Simulation summary

When the etch step (*Ge)2Ge(OH)2 + H2O(g) → (*Ge)Ge(OH)3 + *GeH (H2O breaking the Ge-Ge back bond; once the site has reacted with 1 H2O) on Si0.5Ge0.5(100) (2×1) reconstruction with one H on each atom of the dimers (cell area 1.22 nm²) is calculated with HSE06-D3(BJ)//r2SCAN+rVV10 (remark: not checked against measurements; one random arrangement of the alloy), the E_ads of the reactant prior to reaction (more negative = stronger binding) is -0.47 eV and the reaction energy relative to the separated reactants is 0.30 eV.
When one Au atom on free-standing monolayer 1H-MoS2 with one Mo vacancy (at the transition state for passing through) is calculated with r2SCAN+rVV10, the E_def of the sheet is 0.45 eV.